With GGA-PBEsol, we obtain for Ga2AlB2As5 (Cm) ((010) in-plane biaxial strain of +0.5%) (remark: doubtful: the gap is so narrow that the bands may be inverted) a mh* (harmonic average over directions) of 0.321 m₀.
With MGGAC, we obtain for Al3GaNPAs2 (Cm) (remark: doubtful) a mh* (harmonic average over directions) of 0.399 m₀.
With r²SCAN, we obtain for Al2Ti2O7 (C2/c) (P = 12 GPa) a mh* (harmonic average over directions) of 2.438 m₀.
Calculations on SrIn2CdCl6 (R3) with HLE16 (remark: doubtful) yield a mh* (harmonic average over directions) of 6.447 m₀.
With AM05, we obtain for LaAlHfO5 (C2/c) a mh* (harmonic average over directions) of 2.586 m₀.
Calculations on tricalcium diarsenide (P63/mmc) with TASK yield a mh* (harmonic average over directions) of 1.708 m₀ and a median ħω of optical transitions of 5.501 eV.
Calculations on Cs2Hg2Se3 (C2/m) with r²SCAN yield a mh* (harmonic average over directions) of 0.490 m₀.
Calculations on KVSe2 (P63/mmc) with SG4 yield a mh* (harmonic average over directions) of 0.930 m₀, a VRH shear modulus G of 40.82 GPa, a Hill-averaged Young's modulus of 100.2 GPa, a second-order elastic constant C11 of 112.8 GPa and a second-order elastic constant C12 of 38.54 GPa.
Calculations on ordered Ca2AlGeAs0.5P0.5 (Pm) with r²SCAN (remark: doubtful: the gap is so narrow that the bands may be inverted) yield a mh* (harmonic average over directions) of 0.242 m₀.
Calculations on IrN2 (P21/c) (+1% uniaxial strain along [010], other dimensions held) with MS1 yield a mh* (harmonic average over directions) of 0.392 m₀.
With r²SCAN+rVV10, we obtain for Ge4Sb2S7 (R-3m) (-1% strain applied along the [1-100] axis) (remark: doubtful) a mh* (harmonic average over directions) of 0.223 m₀.
With r²SCAN+D3(BJ), we obtain for C6H2Cl2O4 (P21/c) a mh* (harmonic average over directions) of 2.900 m₀.
With DFT-LDA, we obtain for W2MoS5Te (P3m1) a mh* (harmonic average over directions) of 1.028 m₀.
Calculations on C20H17ClN2O4 (P1) (P = 3 GPa) with r²SCAN+D3(BJ) (remark: doubtful) yield a mh* (harmonic average over directions) of 2.458 m₀.
With WC, we obtain for Al4Ti3O12 (R-3) a mh* (harmonic average over directions) of 1.090 m₀.
With r²SCAN, we obtain for BaGa4O7 (Pmn21) ((001) in-plane biaxial strain of +0.5%) a mh* (harmonic average over directions) of 1.655 m₀, an E(ε) − E(0) of 0.091 meV atom⁻¹ and a ⟨σ∥⟩ (tension positive) of 0.444 GPa.